crystal & system & theory & remark & result \\
\hline
TS geometry for migration of atomic nitrogen into the TiSi(210) surface terminated by both Si and Ti & axes b < c < a, the most weakly bound atom of an adsorbed layer of 10.3 N atoms/nm² (10 per cell), with the others left on the surface, between its most stable site up to 2.15 Å deep and that 2.15 to 4.3 Å deep & rev-vdW-DF2 & the layer reconstructs the surface, and other reconstructions may be lower & maximum host displacement Δr$_{max}$ due to all N atoms in the cell 2.19 Å; host-lattice strain energy per cell due to all N atoms 9.84 eV \\
transition state for diffusion of F into the Si-terminated C49-TiSi2(021) surface & axes a < c < b, the most weakly bound atom of an adsorbed layer of 9.8 F atoms/nm² (8 per cell), with the others left on the surface, between its most stable site up to 2.37 Å deep and that 2.37 to 4.73 Å deep & rev-vdW-DF2 & the real surface would probably be partly covered by its own adatoms; the saddle leads to a state with a displaced host atom & maximum host displacement Δr$_{max}$ due to all F atoms in the cell 2.67 Å; host-lattice strain energy per cell due to all F atoms 4.57 eV \\
atomic H on the Mo(111) surface & 1.9 H atoms/nm², most stable site & rev-vdW-DF2 & - & Δr$_{max}$ (host atoms) 0.05 Å; deformation energy E$_{def}$ of the host lattice 0.06 eV \\
O absorbed interstitially just under the Si-terminated ZrSi$_{2}$(021) surface & axes c < a < b, the most weakly bound atom of an adsorbed layer of 4.9 O atoms/nm² (3 per cell), with the others left on the surface, most stable site 2.58 to 5.16 Å deep & rev-vdW-DF2 & - & maximum host displacement Δr$_{max}$ due to all O atoms in the cell 0.71 Å; host-lattice strain energy per cell due to all O atoms 1.90 eV \\
transition state for diffusion of O into the N-terminated ε-TaN(10-11) surface & oxygen coverage 1.2 nm⁻², connecting the most favorable sites at most 2.15 Å and 2.15–4.3 Å beneath the surface & rev-vdW-DF2 & the saddle leads to a state with a displaced host atom & Δr$_{max}$ (host atoms) 1.86 Å; deformation energy E$_{def}$ of the host lattice 2.80 eV \\
F absorbed interstitially just under the Si-terminated IrSi(011) surface & b shortest, c longest (b < a < c), F layer of 5.1 nm⁻², 4 per cell, least tightly bound atom in the most stable site between 2.15 and 4.3 Å below the surface, with the others still on the surface & rev-vdW-DF2 & a whole plane shifted sideways, so it may depend on the slab's size & maximum host displacement Δr$_{max}$ due to all F atoms in the cell 0.76 Å; host-lattice strain energy per cell due to all F atoms 2.71 eV \\
subsurface interstitial B under the Sc-terminated ScSi(010) surface & axes c < a < b, 1.7 B atoms/nm², most stable site up to 2.15 Å deep & rev-vdW-DF2 & run without spin, though it may be magnetic; metastable, as a structure with a displaced host atom lies over 1 eV lower & Δr$_{max}$ (host atoms) 0.68 Å; deformation energy E$_{def}$ of the host lattice 2.00 eV \\
the transition state for diffusion of O into the Al-terminated RuAl(100) surface & the most weakly bound atom of an adsorbed layer of 5.6 O atoms/nm² (4 per cell), with the others left on the surface, between its most stable site up to 2.15 Å deep and that 2.15 to 4.3 Å deep & rev-vdW-DF2 & the saddle leads to a state with another adatom moved & maximum host displacement Δr$_{max}$ due to all O atoms in the cell 1.25 Å; host-lattice strain energy per cell due to all O atoms 4.54 eV \\